| Compound | Symmetry | Case | Functional | Remark | Result |
|---|---|---|---|---|---|
| monoclinic W6Si3CN2 | P2 | - | HSE06 hybrid DFT | - | computed bandgap energy 0.00 eV |
| monoclinic In2Al2AsSb3 | C2 | - | DFT (PBEsol) | - | computed largest Eg near the Fermi energy 0.405 eV; computed energy gap between occupied and unoccupied states 0.405 eV |
| hexagonal titanium nickel silicide (TiNiSi) | P-62m | neutral Si monovacancy (next to 6 Ni and 3 Ti), cell size N_atoms = 27 | HSE06 hybrid DFT | - | electronic DOS in a window of about ±0.4 eV centered on the Fermi energy 0.409 states/eV per atom |
| tetragonal magnesium lanthanum rhodium silicide (MgLa2Rh4Si3) | P-4m2 | neutral Si monovacancy (5-fold site), 30-atom cell, μi = μi(pure element) | vdW-DF | doubtful: it includes the strain energy of another functional's geometry | E_f 2.49 eV |
| monoclinic PdV2S2Se4 | C2/m | - | rVV10 | - | incompressibility 44 GPa |
| trigonal cesium scandium manganese bromide (CsScMnBr6) | P312 | (11-20)-oriented surface, slab thickness = 13.6 Å | HSE06 hybrid DFT | - | ionization energy 7.31 eV |
| BaRh2Zn | R-3m | (10-10) surface, 7.7 Å film | MACE-MPA-0 (machine-learned potential) | - | surface formation energy 1.04 J/m^2 |
| rhombohedral strontium tantalum oxide (Sr3Ta2O8) | R-3m | - | mBEEF | - | strong optical absorption onset E_onset at 10 μm⁻¹ 6.148 eV; 589 nm reflectivity 9.559 %; index of refraction at 589 nm 1.895; extinction coefficient κ (λ = 589 nm) 0.000; index of refraction at 193 nm 2.964; extinction coefficient κ (λ = 193 nm) 0.603 |
| monoclinic Ag2HgSiS3Te | Cm | - | HSE06 hybrid DFT | - | cell length a 8.250 angstrom; lattice parameter b 8.030 angstrom; unit-cell edge length c 7.149 angstrom; calculated density 5.639 g/cc; mean nearest-neighbour (NN) spacing 2.344 angstrom; conventional unit cell angle β 123.8 ° |
| cubic Ir-Co-Ga compound IrCo2Ga | F-43m | - | HSE12s | - | electronic DOS in a window of about ±0.2 eV centered on the Fermi energy 0.333 states/eV per atom; spin polarization around the Fermi energy -22.66 %; largest on-site spin moment 2.361 Bohr magnetons |
| hexagonal nickel germanide (Ni7Ge) | P-6m2 | - | HSE06 hybrid DFT | - | largest on-site spin moment 0.972 Bohr magnetons |
| orthorhombic Al6As5Sb | C222 | - | LAK | - | computed largest Eg near the Fermi energy 1.881 eV; computed energy gap between occupied and unoccupied states 1.881 eV |
| tetragonal Ta-V-Ru compound Ta6VRu | I4/mmm | Fe incorporated on the Ru sublattice, 1 of 4 replaced | PET-OMat-S (machine-learned potential) | - | substitution energy E_sub 1.02 eV |
| trigonal ruthenium iridium silicide (RuIr2Si2) | P-3m1 | (11-20)-oriented surface, slab thickness = 11.9 Å | vdW-DF-C09 | - | work function Φ 4.85 eV |
| monoclinic lead mercury tin selenide (Pb2HgSnSe4) | P2/m | - | DFT-LDA | doubtful: it includes the strain energy of another functional's geometry | E_f -0.38 eV per atom |
| cubic chromium carbide (Cr23C6) | Fm-3m | Rh incorporated on the Cr sublattice (3-fold site), 1 of 23 replaced | SevenNet-l3i5 (machine-learned potential) | - | substitution energy E_sub 0.85 eV |
| MgRh3In2 | P-3m1 | (10-10) surface, 11.6 Å film | HSE03 | - | computed bandgap energy 0.00 eV |
| Nb3VN4 | P3m1 | - | HSE06 hybrid DFT | - | electronic DOS in a window of about ±0.4 eV centered on the Fermi energy 0.273 states/eV per atom |
| tetragonal Hf-Rh-Al compound HfRh2Al5 | I4/mmm | neutral antisite Hf on the Al sublattice (13-fold site), cell size N_atoms = 40 | HSE06 hybrid DFT | - | electronic DOS in a window of about ±0.4 eV centered on the Fermi energy 0.311 states/eV per atom |
| HfNb2IrO8 | Cmmm | - | PBEsol+DMFT | - | max. long-lived d moment (PM state) 0.140 Bohr magnetons; largest unscreened (instantaneous) d-shell local moment 1.414 Bohr magnetons; quasiparticle mass renormalization 1.235 |
| (100)-oriented orthorhombic Al5AsSb4 surface | Imm2 | slab thickness = 6.4 Å | r2SCAN+rVV10 | doubtful: it includes the strain energy of another functional's geometry | surface formation energy 0.81 J/m^2 |
| La6RhCo2 | P-31m | (11-20) surface, 13.9 Å film | AM05 | doubtful: it includes the strain energy of another functional's geometry | surface formation energy 1.04 J/m^2 |
| tetragonal Ti-Mn-Rh compound TiMnRh2 | P4/mmm | neutral Ti monovacancy, 32-atom cell, μi = μi(pure element) | r2SCAN+rVV10 | doubtful: it includes the strain energy of another functional's geometry | E_f 3.72 eV |
| monoclinic scandium indium nitride (Sc2InN3) | P2/m | Hg incorporated on the In sublattice, 1 of 4 replaced | optB88-vdW | - | total spin magnetic moment of the cell 0.969 Bohr magnetons; largest on-site spin moment 0.130 Bohr magnetons |
| tetragonal Sc-Ir-Cu compound Sc3Ir2Cu | P4/mmm | neutral antisite Sc on the Ir sublattice, 24-atom cell, μi = μi(pure element) | r2SCAN+SOC | - | E_f 3.03 eV |
| BaSr2Au6 | P6/mmm | (10-10) surface, 21.4 Å film | N12 | doubtful: it includes the strain energy of another functional's geometry | surface formation energy 0.65 J/m^2 |
| orthorhombic Ag-Ni-Rh-Au compound Ag6Ni2RhAu3 | Cmmm | - | DFT-LDA | doubtful: it includes the strain energy of another functional's geometry | E_f 0.19 eV per atom |
| cubic nickel aluminum phosphide (NiAlP) | F-43m | (110)-oriented surface, slab thickness = 15.4 Å | DFT-LDA | - | electronic DOS in a window of about ±0.2 eV centered on the Fermi energy 0.213 states/eV per atom |
| orthorhombic Sc-Ti-Ni compound ScTi7Ni4 | Imma | mid pair | PET-OMAD-S (machine-learned potential) | - | pairwise interaction energy ΔE_int (positive = repulsive) 0.016 eV |
| orthorhombic vanadium rhenium molybdenum sulfide (V2ReMoS8) | Pmm2 | - | r2SCAN+rVV10 | - | cell length a 3.142 angstrom; lattice parameter b 12.16 angstrom; unit-cell edge length c 5.463 angstrom |
| (101)-oriented tetragonal Sc-Mn-Ga compound ScMn2Ga4 surface | I4/mmm | slab thickness = 4.0 Å | DFT (PBEsol) | - | net spin moment 0.96 μ_B/atom |
| monoclinic In6GaP3Sb4 | Cm | - | PET-MAD-S 1.6+D3(BJ) (machine-learned potential) | - | shear sound speed (polycrystalline) 2.153 km/s; elastic Debye temperature θD 232.2 K |